{"formula": "VPd3Pt4", "sg": "C2/m", "xc": "r2SCAN+SOC", "V orbital moment for magnetization along [−0.07 1 0.11] [μ_B]": 0.037, "V orbital moment for magnetization along [1 0.18 0.66] [μ_B]": 0.025}
{"formula": "Ti2Mn2Ir2GeSi", "sg": "P-4m2", "xc": "r²SCAN", "Ir quadrupolar coupling magnitude [MHz]": 56.9, "highest ν_NQR(Ir) [MHz]": 31.0}
{"formula": "BaNb2O3(PO4)2", "sg": "R-3c", "case": "holes", "xc": "r2SCAN+SOC", "remark": "The holes are so heavy that they may hop rather than move in bands, which the calculation assumes", "maximum S²σ/τ at 300 K [×10¹⁰ W/(m K² s)]": 6.8, "maximum S²σ/τ at 600 K [×10¹⁰ W/(m K² s)]": 9.3, "maximum S²σ/τ at 900 K [×10¹⁰ W/(m K² s)]": 10}
{"formula": "Lu2CoAl3", "sg": "P6_3/mmc", "xc": "r2SCAN+SOC", "μ_orb of Lu (spins ∥ [120]) [μ_B]": -0.006}
{"formula": "La3Ir2Pt2Si4", "sg": "Immm", "xc": "r²SCAN", "principal EFG component V_zz at the Ir site [×10²¹ V/m²]": 2.37, "Ir-site field-gradient asymmetry parameter": 0.35, "Ir quadrupolar coupling magnitude [MHz]": 46.8, "highest ν_NQR(Ir) [MHz]": 23.9, "principal EFG component V_zz at the Pt site [×10²¹ V/m²]": 48.1, "Pt-site field-gradient asymmetry parameter": 0.14}
{"formula": "BaTeSe4", "sg": "C2/c", "xc": "r2SCAN+rVV10", "energy above the convex hull [meV per atom]": 93}
{"formula": "Li4Ba3Sb4", "sg": "Immm", "case": "electrons", "xc": "r2SCAN+SOC", "remark": "The undoped crystal's own electrons and holes change the coefficient by 10 μV/K or more up to 10²⁰ per cm³ at 300 K, up to 10²⁰ at 600 K and up to 10²⁰ at 900 K, and the second set's often at heavier doping and lower temperature too. Those values, of which some even have their sign reversed, hang on the overlap, and on giving electrons and holes the same relaxation time. r2SCAN can close a real gap. HSE06 gives these bands a gap of 0.02 eV", "Seebeck coefficient at 900 K and a carrier concentration of 1e+19 cm⁻³ [μV/K]": -5}
{"formula": "Co3RuAl4", "sg": "P4/mmm", "xc": "r²SCAN", "real part of the relative permittivity at 633 nm": -0.37}
{"formula": "Ca2IrGe3", "sg": "Fmmm", "xc": "r²SCAN", "principal EFG component V_zz at the Ir site [×10²¹ V/m²]": 26.5, "Ir-site field-gradient asymmetry parameter": 0.00, "Ir quadrupolar coupling magnitude [MHz]": 523, "highest ν_NQR(Ir) [MHz]": 262}
{"formula": "rhombohedral LaAlO3", "case": "N-on-O substitution adjacent to an O monovacancy", "xc": "HSE", "remark": "N_O–v_O(+5) may not be converged", "(5+/3+) transition level above the valence band [eV]": 0.95, "(5+/3+) transition level below the conduction band [eV]": 4.52}
{"formula": "K3CeCd2O6", "sg": "C2/m", "xc": "r²SCAN", "energy above the convex hull [meV per atom]": 66, "cohesive energy [eV atom⁻¹]": 4.01, "mass density [g/cc]": 5.07}
{"formula": "LaCuMg2S4", "sg": "Cmcm", "xc": "HSE06+SOC", "undoped Seebeck coefficient α at 900 K (scattering rate ∝ DOS) [μV/K]": -1037}